Simulation summary

HfVP2 (Imm2, no. 44) by PBEsol => formation energy -0.99 eV/atom
Ru2Mo (C2/c, no. 15) by PET-MAD-S 1.6 (machine-learned potential) => formation energy 0.01 eV/atom
Ga10P8SbAs (Pm) by LDA (remark: doubtful: it includes the strain energy of another functional's geometry) => formation energy -0.32 eV/atom
Pb3Zr2Te7 (I4/mmm) by PBE (remark: doubtful: it includes the strain energy of another functional's geometry) => formation energy -0.32 eV/atom
GaAlNP (Pmc21, no. 26) by MACE-MPA-0 (machine-learned potential) => formation energy -0.61 eV/atom
Cs2ClI (R-3m, no. 166) by PBEsol => formation energy -1.88 eV/atom
MnZn4S5 (P63mc, no. 186) by SevenNet-0 (machine-learned potential) => formation energy -0.76 eV/atom
wurtzite SiGe by LDA => formation energy 0.03 eV/atom